{"formula": "Sn2Si4C3Ge3", "sg": "#8", "xc": "PBEsol", "density of states within about 0.4 eV of the Fermi energy [states/eV per atom]": 0.224}
{"formula": "TiNb2N3", "sg": "#11", "case": "titanium-site vanadium, substitution level 1/4", "xc": "r²SCAN", "density of states within about 0.4 eV of the Fermi energy [states/eV per atom]": 0.348}
{"formula": "Nb2W2Mo", "sg": "#8", "case": "Zr(Nb) (8-fold site), dopant: Zr, 16.7%", "xc": "r²SCAN", "density of states within about 0.4 eV of the Fermi energy [states/eV per atom]": 0.634}
{"formula": "SrAg2", "sg": "#74", "xc": "r²SCAN", "density of states within about 0.4 eV of the Fermi energy [states/eV per atom]": 0.359}
{"formula": "TiSn3S4TeSe3", "sg": "#160", "xc": "PBEsol", "density of states within about 0.4 eV of the Fermi energy [states/eV per atom]": 0.331, "ΔH_mix relative to TiSn3S4Te4 (R3m) and TiSn3S4Se4 (R3m) [meV atom⁻¹]": -2.072}
{"formula": "Li2AgBi", "sg": "#216", "xc": "PBEsol", "density of states within about 0.4 eV of the Fermi energy [states/eV per atom]": 0.087}
{"formula": "SnSi2Ge3", "sg": "#156", "case": "Sb(Ge) (next to 3 Si and 1 Sn), dopant: Sb, 8.33%", "xc": "r²SCAN", "density of states within about 0.4 eV of the Fermi energy [states/eV per atom]": 0.145}
{"formula": "CaCdSn", "sg": "P31m", "case": "neutral Sn vacancy (next to 6 Ca and 3 Cd), 27-atom cell", "xc": "PBE", "density of states within about 0.4 eV of the Fermi energy [states/eV per atom]": 0.236}
{"formula": "L10-ordered MnGa", "xc": "PBEsol", "density of states within about 0.4 eV of the Fermi energy [states/eV per atom]": 0.520, "spin polarisation of the electronic states near the Fermi level [%]": -30.41, "maximum spin magnetic moment on a single atom [Bohr magnetons]": 2.426}
{"formula": "Hf3W3BiSb", "sg": "#146", "xc": "PBEsol", "density of states within about 0.4 eV of the Fermi energy [states/eV per atom]": 0.581}
{"formula": "TaW3C4", "sg": "#25", "case": "B(C) (next to 2 Ta and 4 W), substitution level 1/16", "xc": "PBEsol", "density of states within about 0.4 eV of the Fermi energy [states/eV per atom]": 0.387}
{"formula": "TiNbB2", "sg": "#38", "case": "V(Nb)^0, simulation box of 28 atoms", "xc": "AM05", "density of states within about 0.4 eV of the Fermi energy [states/eV per atom]": 0.480}
{"formula": "zirconium sulfocarbide MAX phase", "case": "C(S)^0, simulation box of 32 atoms", "xc": "LDA", "density of states within about 0.4 eV of the Fermi energy [states/eV per atom]": 0.257}
{"formula": "TaSi3C4", "sg": "#156", "xc": "LDA", "remark": "doubtful", "density of states within about 0.4 eV of the Fermi energy [states/eV per atom]": 0.232}
{"formula": "Fe3Ni4", "sg": "#166", "case": "Ga(Fe) (site 2 of 2), dopant: Ga, 16.7%", "xc": "PBEsol", "density of states within about 0.4 eV of the Fermi energy [states/eV per atom]": 1.054, "spin polarisation of the electronic states near the Fermi level [%]": -37.77, "cell spin magnetic moment [Bohr magnetons]": 16.58, "maximum spin magnetic moment on a single atom [Bohr magnetons]": 2.451}
{"formula": "SnGe3", "sg": "P3m1", "case": "neutral Ge vacancy (next to 4 Ge), 36-atom cell", "xc": "LDA", "density of states within about 0.4 eV of the Fermi energy [states/eV per atom]": 0.205}
{"formula": "BaPtSi", "sg": "P213", "case": "Au substituting for Pt, 1 in 8", "xc": "PBE", "density of states within about 0.4 eV of the Fermi energy [states/eV per atom]": 0.266}
{"formula": "Ti2SiGe", "sg": "#47", "case": "Ga(Ge), (100) biaxial strain ε∥ = -1.2% (ordered-cell indexing), 1 of 8 sublattice sites", "xc": "LDA", "density of states within about 0.4 eV of the Fermi energy [states/eV per atom]": 0.668}
{"formula": "rock-salt vanadium(IV) carbide", "sg": "#225", "xc": "PBEsol", "density of states within about 0.4 eV of the Fermi energy [states/eV per atom]": 0.541}
{"formula": "GaAlNAs", "sg": "#160", "xc": "PBEsol", "density of states within about 0.4 eV of the Fermi energy [states/eV per atom]": 0.156}
{"formula": "CaCu5-type YCu5", "case": "V(Cu)^0 (8-fold site), simulation box of 36 atoms", "xc": "PBEsol", "density of states within about 0.4 eV of the Fermi energy [states/eV per atom]": 0.518}
{"formula": "Hf4CN3", "sg": "#166", "case": "V(Hf)^0 (next to 6 N), simulation box of 32 atoms", "xc": "r²SCAN", "density of states within about 0.4 eV of the Fermi energy [states/eV per atom]": 0.222}
{"formula": "titanium(IV) telluride", "case": "free-standing 2D crystal", "xc": "LDA", "density of states within about 0.4 eV of the Fermi energy [states/eV per atom]": 0.522}
{"formula": "YNbSe4", "sg": "#10", "xc": "r²SCAN", "density of states within about 0.4 eV of the Fermi energy [states/eV per atom]": 0.189}